We ran r²SCAN on HSE06 geometries on H_{i}-F_{O} in ferroelectric orthorhombic HfO2 (charge -1, spin 1/2, on the O site with 3 Hf at a mean 2.10 Å, about C1 symmetry, nucleus: Hf with 6 O at 2.10 to 2.41 Å, 1 F at 2.13 Å and 1 H at 2.19 Å, 3.52 Å from the atom with the most spin) (remark: this charge is never the stable one; the electron may be partly the host's own) and found that its Voronoi spin population of the atom is 0.182 electrons.